Calculations on a scandium atom occupying a zirconium lattice site (ScZr) in monoclinic ZrO2 (lowest formation energy configuration for each q) with hybrid DFT (HSE06) (remark: not checked against measurements) yield a ΔV_rel (q = -1, EF = EV) of -0.2 Å³, an Ω_rel for q = -1 with EF at the conduction-band minimum of 0.4 Å³, a biaxial strain coefficient of the formation energy ((001) plane, tensile strain positive) in charge state -1, Fermi energy at the valence-band maximum of -37 meV/% and a slope of defect formation energy vs. tensile strain, uniaxial stress along [100], charge -1, Fermi level at the valence band edge of -36 meV/%.
Calculations on As on Ge's site next to N on Ge's site in diamond-cubic Ge (Fd-3m) (in its lowest form at each charge) with hybrid DFT (HSE06) yield a relaxation volume ΔV_rel of the 0 charge state of -19.8 Å³, a formation energy sensitivity to equibiaxial tensile strain in the (001) plane for the defect with charge 0, ∂E_form/∂ε of 117 meV/%, a strain derivative of the defect formation energy for uniaxial stress along [110] (tensile strain positive), charge state 0, minimum over defect orientations of -17 meV/% and a strain derivative of the defect formation energy for uniaxial stress along [110] (tensile strain positive), charge state 0, maximum over defect orientations of 131 meV/%.
Calculations on a chromium atom occupying a germanium lattice site (CrGe) in tetragonal GeO2 (lowest formation energy configuration for each q) with DD-r²SCAN (remark: not checked against measurements) yield a relaxation volume ΔV_rel of the 0 charge state of 0.4 Å³.
Calculations on the nitrogen-sulfur pair (NSi–SSi) in c-Si (lowest formation energy configuration for each q) with hybrid DFT (HSE06) yield a ΔV_rel (q = +1, EF = EV) of -21.0 Å³, an Ω_rel for q = +1 with EF at the conduction-band minimum of -23.8 Å³, a biaxial strain coefficient of the formation energy ((001) plane, tensile strain positive) in charge state +1, Fermi energy at the valence-band maximum of 161 meV/%, a strain sensitivity of the defect formation energy under [110] uniaxial tensile stress, signed minimum over orientations (q = +1, Fermi level at VBM) of -16 meV/% and a strain coefficient of the formation energy (tension positive) for uniaxial loading along [110] with free lateral relaxation, most positive over orientations, charge +1, Fermi level at EV of 167 meV/%.
Calculations on the lanthanum-vacancy pair (LaB–VB) in zinc-blende BN (lowest-energy state along the hop path) with hybrid DFT (HSE06) (remark: not checked against measurements) yield a ΔV_rel (q = -3, EF = EV) of 25.0 Å³ and an Ω_rel for q = -3 with EF at the conduction-band minimum of 23.4 Å³.
Calculations on Nb on Sn's site in rutile SnO2 (P42/mnm) (in its lowest form at each charge) with hybrid DFT (HSE06) (remark: not checked against measurements) yield a ΔV_rel (q = +1, EF = EV) of -2.5 Å³, an Ω_rel for q = +1 with EF at the conduction-band minimum of 6.3 Å³, a biaxial strain coefficient of the formation energy ((001) plane, tensile strain positive) in charge state +1, Fermi energy at the valence-band maximum of 32 meV/% and a slope of defect formation energy vs. tensile strain, uniaxial stress along [100], charge +1, Fermi level at the valence band edge of 7 meV/%.
Calculations on Ge on Al's site next to Zr on Al's site in wurtzite AlN (P63mc) (in its lowest form at each charge) with hybrid DFT (HSE06) (remark: not checked against measurements) yield a relaxation volume ΔV_rel of the 0 charge state of 14.9 Å³, a formation energy sensitivity to equibiaxial tensile strain in the (001) plane for the defect with charge 0, ∂E_form/∂ε of -252 meV/%, a strain derivative of the defect formation energy for uniaxial stress along [100] (tensile strain positive), charge state 0, minimum over defect orientations of -104 meV/% and a strain derivative of the defect formation energy for uniaxial stress along [100] (tensile strain positive), charge state 0, maximum over defect orientations of -82 meV/%.
Calculations on the sodium-sodium pair (NaZn–NaZn) in zinc-blende ZnS (#216) (lowest formation energy configuration for each q) with DD-r²SCAN (remark: the pair may not be bound; not checked against measurements) yield a ΔV_rel (q = -2, EF = EV) of 23.8 Å³, an Ω_rel for q = -2 with EF at the conduction-band minimum of 4.0 Å³, a (dE_f/dε_∥)_min over orientations, (001) biaxial strain, tension positive, q = -2, EF = E_VBM of -104 meV/%, a maximum dE_f/dε over defect orientations for biaxial tensile strain in the (001) plane, q = -2, EF at the VBM of -77 meV/%, a strain sensitivity of the defect formation energy under [110] uniaxial tensile stress, signed minimum over orientations (q = -2, Fermi level at VBM) of -53 meV/% and a strain coefficient of the formation energy (tension positive) for uniaxial loading along [110] with free lateral relaxation, most positive over orientations, charge -2, Fermi level at EV of -28 meV/%.